- Al1 Mg1 Zn1 (P31m), neutral Al_Zn center (next to 3 Al and 6 Mg), periodic cell with 27 atoms: optB88-vdW electronic density of states near the Fermi level (within about 0.4 eV) 0.323 states/eV per atom
- Al2 Au1 Sc3 (P4/mmm): PET-OMat-S (machine-learned potential) softest optical mode frequency at q = 0 (negative if unstable) 73.81 1/cm
- Al1 Ga1 N2 (P3m1), neutral Vac_Al center (site 1 of 2), periodic cell with 32 atoms: r2SCAN meta-GGA maximum atom-resolved spin moment 0.542 μ_B
- As1 La1 Se1 Sr1 (R3m), P_Se center, on 1 of 7 sublattice sites: GGA-PBEsol (remark: doubtful) total spin moment per cell 0.242 μ_B, maximum atom-resolved spin moment 0.028 μ_B
- TaWMo4P6 (P1): r2SCAN+D3(BJ) electronic density of states near the Fermi level (within about 0.4 eV) 0.418 states/eV per atom
- HfWSi2C4 (P3m1), Ge substituting for C (next to 4 Si), 1 in 16: GGA-PBEsol electronic density of states near the Fermi level (within about 0.4 eV) 0.362 states/eV per atom
- Cr1 Ru5(010) (Cm), 8.0 Å thick film: r2SCAN meta-GGA E_surf 3.4 J/m²
- In1 La4 Te3(100) (I4/mmm), 12.8 Å thick film: HSE12 electronic density of states near the Fermi level (within about 0.2 eV) 0.291 states/eV per atom
- Al1 O3 Si1(10-10) (P-31m), 4.1 Å thick film: r2SCAN meta-GGA CBM depth below vacuum 2.2 eV
- P2 Pb2 Se6 Sn1 (P3): GGA-PBEsol shear modulus (VRH average) 10.34 GPa, isotropic Young's modulus in the Voigt–Reuss–Hill (VRH) scheme 28.42 GPa, highest zone-center phonon frequency of the computed cell 365.6 1/cm, Sn3P2Se6–Pb3P2Se6 mixing energy (P-3 endmembers as reference) 3.466 meV per atom, isotropic Poisson ratio (VRH) 0.374, speed of sound (longitudinal, polycrystalline) 2.957 km/s
- Ba1 Pd1 Si3(100) (I4mm), 4.4 Å thick film: AM05 workfunction 3.1 eV
- Al2 Ru3 Ti1(110) (P4/mmm), 8.5 Å thick film: GGA-PBEsol theoretical E_gap 0.0 eV